HSE06 run on Cr on Mo's site beside an adatom of H in free-standing monolayer 2H-MoS2 (remark: such sites, shapes and spins missed their lab check) finished: net atomic charge of Cr from Bader analysis, charge state 0 = 1.21 e, separation between the H atom and its closest neighbour, S, for q = 0 = 1.35 angstrom, H height above the top atomic layer in charge state 0 = 1.11 angstrom, net atomic charge of H from Bader analysis, charge state 0 = 0.03 e, net magnetic moment from spin at q = -1 = 2 Bohr magnetons, separation between the Cr atom and its closest neighbour, S, for q = -1 = 2.27 angstrom